First-principles data

W diffusion along the fcc Ir Σ3[1-10](111) STGB / r2SCAN (remark: this method missed its lab check) / segregation energy from the energetically most favorable site in bulk iridium (negative if exothermic) -0.08 eV